Li₃Al₂ (R-3m), (10-11) slab, 11.1 Å thick / optB88-vdW (remark: doubtful: it includes the strain energy of another functional's geometry) / surface energy σ: 0.90 J m⁻²